Computed values

With DFT-r2SCAN, we obtain for Al(OH)3 (space group P212121) (at 300 K) a lattice contribution to the thermal conductivity parallel to a of 16 W/(m K), a b-direction phonon thermal conductivity kph of 17 W/(m K) and a c-axis phonon thermal conductivity kph of 18 W/(m K). In experiments on Al(OH)3 (gibbsite, P21/c), the thermal conductivity is 2.6 W/(m K) (polycrystal, 298 K).